First-principles data

trigonal Hf2CoCuGe2 in P3m1 was studied in r²SCAN, where its reflectance (450 nm) equals 50 %, its reflectance (550 nm) equals 50 %, its reflectance (633 nm) equals 51 % and its reflectance (650 nm) equals 51 %.
orthorhombic ScMg2Pt2 in Pmmn was studied in r²SCAN, where its reflectance (450 nm) equals 38 %, its reflectance (550 nm) equals 61 %, its reflectance (633 nm) equals 67 % and its reflectance (650 nm) equals 67 %.
cubic MgNbNiIr in F-43m was studied in r²SCAN, where its reflectance (450 nm) equals 52 %, its reflectance (550 nm) equals 49 %, its reflectance (633 nm) equals 54 % and its reflectance (650 nm) equals 54 %.
Within r²SCAN, monoclinic Ag5Zn5Ga2 in C2/m is found to have a reflectance (450 nm) of 76 %, a reflectance (550 nm) of 79 %, a reflectance (633 nm) of 80 % and a reflectance (650 nm) of 80 %.
monoclinic BaRh2In2 in C2/m was studied in r²SCAN, where its reflectance (450 nm) equals 56 %, its reflectance (550 nm) equals 56 %, its reflectance (633 nm) equals 57 % and its reflectance (650 nm) equals 57 %.
HfGeAs in P4/nmm was studied in r²SCAN, where its reflectance (450 nm) equals 47 %, its reflectance (550 nm) equals 48 %, its reflectance (633 nm) equals 44 % and its reflectance (650 nm) equals 44 %.
tetragonal LaPtP in I41md was studied in r²SCAN, where its reflectance (450 nm) equals 39 %, its reflectance (550 nm) equals 38 %, its reflectance (633 nm) equals 37 % and its reflectance (650 nm) equals 37 %.
Within r²SCAN, orthorhombic Hf4AuAl3 in Pmm2 is found to have a reflectance (450 nm) of 45 %, a reflectance (550 nm) of 45 %, a reflectance (633 nm) of 49 % and a reflectance (650 nm) of 49 %.
Within r²SCAN, cubic Nd4MgIr in F-43m is found to have a reflectance (450 nm) of 54 %, a reflectance (550 nm) of 59 %, a reflectance (633 nm) of 57 % and a reflectance (650 nm) of 58 %.
orthorhombic Ba6AgIn5 in Cmmm was studied in r²SCAN, where its reflectance (450 nm) equals 58 %, its reflectance (550 nm) equals 62 %, its reflectance (633 nm) equals 61 % and its reflectance (650 nm) equals 61 %.
Within r²SCAN, Ca2Pd3Ge4Si in P-4m2 is found to have a reflectance (450 nm) of 46 %, a reflectance (550 nm) of 49 %, a reflectance (633 nm) of 53 % and a reflectance (650 nm) of 54 %.
alpha-TiAu was studied in r²SCAN, where its reflectance (450 nm) equals 48 %, its reflectance (550 nm) equals 56 %, its reflectance (633 nm) equals 57 % and its reflectance (650 nm) equals 56 %.
hexagonal Sc5ZnSn3 in P63/mcm was studied in r²SCAN, where its reflectance (450 nm) equals 42 %, its reflectance (550 nm) equals 49 %, its reflectance (633 nm) equals 51 % and its reflectance (650 nm) equals 51 %.
Within r²SCAN, TaRhIrGa in I-4m2 is found to have a reflectance (450 nm) of 52 %, a reflectance (550 nm) of 51 %, a reflectance (633 nm) of 52 % and a reflectance (650 nm) of 52 %.
monoclinic MgRhGa2 in P21/c was studied in r²SCAN, where its reflectance (450 nm) equals 51 %, its reflectance (550 nm) equals 52 %, its reflectance (633 nm) equals 52 % and its reflectance (650 nm) equals 52 %.
Within r²SCAN, NdPd3S4 in Pm-3n is found to have a reflectance (450 nm) of 37 %, a reflectance (550 nm) of 37 %, a reflectance (633 nm) of 44 % and a reflectance (650 nm) of 44 %.